substitutional Ga at the Mo site 3.1 Å below the Si-terminated (112) surface of tetragonal MoSi2 was studied in RPBE on rescaled rev-vdW-DF2 geometries (remark: the same calculation in rev-vdW-DF2 missed its lab check on pure metals), where its substitution energy (Ga taken from gaseous GaH3 minus 3/2 H2, Mo returned to solid Mo) equals 2.02 eV and its segregation energy (from the like site 5.0 Å deep, negative if this site is favored) equals -0.47 eV.

Mg in place of one Mo atom 2.1 Å below the Mo(110) surface was studied in r2SCAN+rVV10 on rescaled rev-vdW-DF2 geometries (remark: the same calculation in rev-vdW-DF2 missed its lab check on pure metals), where its substitution energy (Mg taken from solid Mg, Mo returned to solid Mo) equals 0.96 eV and its segregation energy (from the like site 4.4 Å deep, negative if this site is favored) equals 0.15 eV.

Within BEEF-vdW on rescaled rev-vdW-DF2 geometries, the NiSi(111) slab with one B atom substituted at the Ni site 0.5 Å below its Ni/Si-terminated surface (shortest axis b, longest axis c, boron relaxes out of the lattice site) (remark: the same calculation in rev-vdW-DF2 missed its lab check on pure metals) is found to have a substitution energy (B taken from gaseous BH3 minus 3/2 H2, Ni returned to ferromagnetic solid Ni) of 0.85 eV and a segregation energy (from the like site 4.0 Å deep, negative if this site is favored) of -0.81 eV.

Hf in place of one Rh atom in the top plane of the Rh(111) surface was studied in RPBE on rescaled rev-vdW-DF2 geometries (remark: the same calculation in rev-vdW-DF2 missed its lab check on pure metals), where its substitution energy (Hf taken from solid Hf, Rh returned to solid Rh) equals -2.44 eV and its segregation energy (from the like site 4.3 Å deep, negative if this site is favored) equals -0.08 eV.

Within r2SCAN+rVV10 on rescaled rev-vdW-DF2 geometries, one Al-for-Si substitution 0.6 Å deep in C54-type TiSi2(111) with Si termination (axes chosen so that a < b < c) (remark: the same calculation in rev-vdW-DF2 missed its lab check on pure metals; the clean surface is partly reconstructed) is found to have a substitution energy (Al taken from solid Al, Si returned to solid Si) of 0.41 eV and a segregation energy (from the like site 4.4 Å deep, negative if this site is favored) of 0.14 eV.